Pd substituting for Zn in ZnO (space group F-43m) (1 in 16) was studied in GGA-PBEsol, where its energy of substitution equals 4.38 eV.

the MnFe$_{2}$Co$_{3}$(010) surface (space group Cmmm) (film thickness 4.0 Å) was studied in PBEsol+SOC, where its WF equals 4.96 eV.

Within HSE, the (001) surface of Ag2Cu (space group P4/nmm) (11.1 Å film) is found to have a N(E) within ~0.2 eV of E$_{F}$ of 0.252 states/eV per atom.

Within r²SCAN, the Ti$_{4}$VGe$_{3}$(101) surface (space group I4/mcm) (film thickness 4.4 Å) is found to have a surface energy σ of 1.94 J/m2.

the CdSiN$_{2}$(010) surface (space group Pna2$_{1}$) (film thickness 16.7 Å) was studied in SCAN+rVV10, where its ionization potential equals 5.79 eV.

Pt-site Bi (Bi$_{Pt}$) (next to 3 Se and 3 Te) in a sheet of Pt$_{3}$Se$_{4}$Te$_{2}$ (site fraction 1/9) was studied in GGA-PBEsol, where its net spin magnetisation per cell equals 0.998 Bohr magnetons and its largest single-site spin moment (m$_{max}$) equals 0.099 Bohr magnetons.

Within MACE-MPA-0 (machine-learned potential), Pt12Al3Ga (space group P-42m) is found to have a cell volume per atom of 15.2 Å3/atom.

Within HSE, Zn-site Al (Al$_{Zn}$) (next to 3 S and 1 Te) in Zn$_{3}$S$_{2}$Te (space group R3m) (site fraction 1/12) (remark: doubtful: it includes the strain energy of another functional's geometry) is found to have an energy of substitution of 1.31 eV.

Within GGA-PBEsol, MgPtIn$_{4}$ (space group I4/mcm) is found to have a lattice parameter a of 6.879 Å, a unit-cell parameter c of 11.00 Å, a theoretical density of 8.659 g cm⁻³, a mean nearest-neighbor separation of 2.832 Å and a shortest interatomic distance of 2.751 Å.

W substituting for Ca in CaF2 (space group Pnma) (1 in 8) was studied in LDA+U, where its net spin magnetisation per cell equals 4 Bohr magnetons and its largest single-site spin moment (m$_{max}$) equals 2.966 Bohr magnetons.

Zr$_{3}$Pd$_{2}$In (space group P4/mmm) was studied in r²SCAN+rVV10, where its calculated E$_{g}$ equals 0.00 eV.

Neutral interstitial B (B$_{i}$) in Sr$_{2}$H$_{3}$B$_{5}$O$_{11}$ (space group C2) (42-atom supercell, referenced to the pure elements) was studied in MACE-MPA-0 (machine-learned potential), where its E$_{form}$ equals -0.02 eV.